Simulation summary

crystal, symmetry, theory, result
CaIn2Sb2, P63/mmc, r2SCAN+rVV10, avg. Bader vol. (Ca) 15.4 Å^3; avg. Bader vol. (In) 29.1 Å^3; avg. Bader vol. (Sb) 42.5 Å^3
BaEuCu2Te2F2, P4mm, r²SCAN, avg. Bader vol. (Ba) 24.5 Å^3; avg. Bader vol. (Eu) 19.7 Å^3; avg. Bader vol. (Cu) 15.2 Å^3; avg. Bader vol. (Te) 34.7 Å^3; avg. Bader vol. (F) 14.3 Å^3
Bi2CaO5, Pbca, r²SCAN, avg. Bader vol. (Ca) 12.3 Å^3; avg. Bader vol. (Bi) 17.4 Å^3; avg. Bader vol. (O) 15.1 Å^3
Ni6Sc2Si, P-3m1, r²SCAN, avg. Bader vol. (Sc) 10.1 Å^3; avg. Bader vol. (Ni) 13.7 Å^3; avg. Bader vol. (Si) 12.6 Å^3
LaH(CN2), P21/m, r²SCAN, avg. Bader vol. (La) 19.0 Å^3; avg. Bader vol. (C) 6.3 Å^3; avg. Bader vol. (N) 16.0 Å^3; avg. Bader vol. (H) 8.2 Å^3
ZrSc, Pmmn, r²SCAN, avg. Bader vol. (Sc) 15.8 Å^3; avg. Bader vol. (Zr) 32.2 Å^3
WBa3O6, P2_1/c, r²SCAN, avg. Bader vol. (Ba) 23.8 Å^3; avg. Bader vol. (W) 8.7 Å^3; avg. Bader vol. (O) 14.9 Å^3
Sr2In4Ga3Al, P-4m2, r²SCAN, avg. Bader vol. (Sr) 21.2 Å^3; avg. Bader vol. (In) 28.6 Å^3; avg. Bader vol. (Ga) 24.7 Å^3; avg. Bader vol. (Al) 19.9 Å^3
Sr4SiAt4, C2/m, r2SCAN+rVV10, avg. Bader vol. (Sr) 21.9 Å^3; avg. Bader vol. (Si) 52.6 Å^3; avg. Bader vol. (At) 59.0 Å^3
Ac2RhSi3, Fmmm, r²SCAN, avg. Bader vol. (Ac) 25.2 Å^3; avg. Bader vol. (Rh) 24.6 Å^3; avg. Bader vol. (Si) 22.0 Å^3
CaF2, P-62m, r²SCAN, avg. Bader vol. (Ca) 11.0 Å^3; avg. Bader vol. (F) 12.7 Å^3
VIr7, Fm-3m, r²SCAN, avg. Bader vol. (V) 8.6 Å^3; avg. Bader vol. (Ir) 14.8 Å^3
ScSrAs, P4/nmm, r2SCAN+rVV10, avg. Bader vol. (Sr) 30.7 Å^3; avg. Bader vol. (Sc) 14.2 Å^3; avg. Bader vol. (As) 43.1 Å^3
PbKCsO3, C2/c, r²SCAN, avg. Bader vol. (Cs) 35.2 Å^3; avg. Bader vol. (K) 19.3 Å^3; avg. Bader vol. (Pb) 17.2 Å^3; avg. Bader vol. (O) 17.5 Å^3
In9Ir2Ba, P6/mmm, r²SCAN, avg. Bader vol. (Ba) 31.6 Å^3; avg. Bader vol. (Ir) 23.5 Å^3; avg. Bader vol. (In) 24.4 Å^3
Y2ScNiCu2Al3, Amm2, r²SCAN, avg. Bader vol. (Y) 15.6 Å^3; avg. Bader vol. (Sc) 11.8 Å^3; avg. Bader vol. (Ni) 25.7 Å^3; avg. Bader vol. (Cu) 23.7 Å^3; avg. Bader vol. (Al) 15.1 Å^3
KNaSiF6, Pnma, r²SCAN, avg. Bader vol. (K) 18.9 Å^3; avg. Bader vol. (Na) 8.6 Å^3; avg. Bader vol. (Si) 2.3 Å^3; avg. Bader vol. (F) 14.9 Å^3
InNa5Ge2, P2_1/m, r²SCAN, avg. Bader vol. (Na) 12.2 Å^3; avg. Bader vol. (In) 45.5 Å^3; avg. Bader vol. (Ge) 58.1 Å^3
SnAgYS4, Imma, r²SCAN, avg. Bader vol. (Ag) 23.4 Å^3; avg. Bader vol. (Y) 14.4 Å^3; avg. Bader vol. (Sn) 15.2 Å^3; avg. Bader vol. (S) 28.7 Å^3
Ag2MnGeSe4, Pmn21, r2SCAN+rVV10, avg. Bader vol. (Ag) 23.2 Å^3; avg. Bader vol. (Mn) 15.4 Å^3; avg. Bader vol. (Ge) 15.8 Å^3; avg. Bader vol. (Se) 30.6 Å^3
CaFe2O4-type La2BaO4, -, r²SCAN, avg. Bader vol. (Ba) 24.0 Å^3; avg. Bader vol. (La) 18.9 Å^3; avg. Bader vol. (O) 15.9 Å^3
Ti3MgS6, P-3m1, r2SCAN+rVV10, avg. Bader vol. (Mg) 5.3 Å^3; avg. Bader vol. (Ti) 9.3 Å^3; avg. Bader vol. (S) 25.2 Å^3
PdCaGe, Pnma, r²SCAN, avg. Bader vol. (Ca) 13.4 Å^3; avg. Bader vol. (Pd) 23.9 Å^3; avg. Bader vol. (Ge) 22.1 Å^3
CuPdNb2, P4/mmm, r²SCAN, avg. Bader vol. (Nb) 14.8 Å^3; avg. Bader vol. (Pd) 18.4 Å^3; avg. Bader vol. (Cu) 13.9 Å^3